Calculated properties

| Compound | Space group | Functional | Direct absorption onset at α = 1 μm⁻¹ [eV] | Theoretical energy difference ΔE (absorption onset minus band gap) [eV] | Direct absorption onset at α = 10 μm⁻¹ [eV] | Direct-transition absorption coefficient α(589 nm) [per μm] | Ideal solar cell efficiency for a 0.5 μm thick absorber with direct absorption only [%] |
|---|---|---|---|---|---|---|---|
| C12H10N2NiO4 | C2/c | r2SCAN+rVV10 shifted to the HSE06 gap | 4.69 | 0.50 | 4.82 | 0.00 | 0.0 |
| CrTa2O5N | Pc | r2SCAN+U shifted to the HSE06 gap | 3.73 | 0.33 | 3.93 | 0.00 | 0.7 |
| InTlP₂S₆ | P1̄ | r2SCAN+rVV10 shifted to the HSE06 gap | 3.03 | 0.26 | 3.47 | 0.00 | 4.1 |
| ReRb₃H₈ | I4̄2m | r2SCAN shifted to the HSE06 gap | 3.50 | 0.26 | 4.19 | 0.00 | 1.0 |
| K2Tl3InBr6 | C2/m | r2SCAN+rVV10 shifted to the HSE06 gap | 2.82 | 0.01 | 3.69 | 0.00 | 6.7 |
| AuNaI₂ | R3̄m | r2SCAN+rVV10 shifted to the HSE06 gap | 4.09 | 0.61 | 5.04 | 0.00 | 0.1 |
| C₁₄H₆AgN₇O₃ | Cm | r2SCAN+rVV10 shifted to the HSE06 gap | 3.23 | 0.42 | 3.32 | 0.00 | 2.8 |
| SrSn2Br6·5H2O | C2/c | r2SCAN+rVV10 shifted to the HSE06 gap | 4.13 | 0.08 | 4.20 | 0.00 | 0.0 |
| NaYb(CO3)2 | Pmc21 | r2SCAN shifted to the HSE06 gap | 3.25 | 0.00 | 3.33 | 0.00 | 2.5 |
| AlBaRbF₆ | P3̄1c | r2SCAN shifted to the HSE06 gap | 8.82 | 0.52 | 9.93 | 0.00 | 0.0 |
| HfNa₃F₇ | Cm | r2SCAN shifted to the HSE06 gap | 9.02 | 0.50 | 9.49 | 0.00 | 0.0 |
| monoclinic LuOF | - | r2SCAN shifted to the HSE06 gap | 6.61 | 0.17 | 7.58 | 0.00 | 0.0 |
| In₂MgO₄ | Cm | r2SCAN shifted to the HSE06 gap | 3.27 | 0.36 | 3.99 | 0.00 | 2.3 |
| C₁₀H₁₀Cu₂O₁₂ | P2₁/c | r2SCAN+rVV10 shifted to the HSE06 gap | 3.76 | 0.02 | 3.84 | 0.00 | 0.4 |
| C4H6O4 | P21/c | r2SCAN+rVV10 shifted to the HSE06 gap | 7.14 | 0.10 | 8.16 | 0.00 | 0.0 |
| NiSeO3·2H2O | P21/c | r2SCAN+U shifted to the HSE06 gap | 5.54 | 0.04 | 5.85 | 0.00 | 0.0 |